Calculated properties

At the transition-state theory on r2SCAN+rVV10 level, the reaction C7H5O* + H2O → benzaldehyde + OH* at a full inhibitor layer of benzaldehyde (bound by benzaldehyde → C7H5O* + ½ H2; 2.5 per nm²) on clean Ru(0001) (1.57 nm² cell, gas at 10 Pa) (remark: this method missed its lab check on layers' densities and losses; includes a rearrangement of the surface; the loss may only thin the layer; with estimated vibrations) shows a log10 of the net turnover frequency in s⁻¹ at 150 °C, neglecting competing reactions of -25.4, a log10 of the net turnover frequency in s⁻¹ at 250 °C, neglecting competing reactions of -19.1, a log10 of the net turnover frequency in s⁻¹ at 350 °C, neglecting competing reactions of -14.8 and a log10 of the net turnover frequency in s⁻¹ at 450 °C, neglecting competing reactions of -11.8. At the r2SCAN+rVV10 level, the reaction O-H* + SiH2Cl2 → O-SiH2Cl* + HCl (first ligand exchange) on Si(100)-(2×1):OH,H (1 OH + 1 H per dimer, all OH on one side of the row) (1.18 nm² cell) shows a TS bond length of the new H-Cl bond of 2.11 Å, a TS bond length of the new Si-O bond of 1.77 Å, a TS bond length of the scissile O-H bond of 0.99 Å and a TS bond length of the scissile Si-Cl bond of 2.31 Å.